DFT results

[a learned potential] Sc2In4O9 [P-3c1, #165], pair: In Sc: cost of the cheapest exchange of two atoms by a learned potential, in cells that it relaxed and DFT didn't = -0.11 eV, height of the lowest other order in the smallest cells, or in any if it lies clearly below the crystal, by a learned potential, in cells that it relaxed and DFT didn't = -7 meV per atom
[a learned potential] CuGaTeS [Cc, #9], pair: S Te: cost of the cheapest exchange of two atoms by a learned potential, in cells that it relaxed and DFT didn't = 0.19 eV, height of the lowest other order in the smallest cells, or in any if it lies clearly below the crystal, by a learned potential, in cells that it relaxed and DFT didn't = 22 meV per atom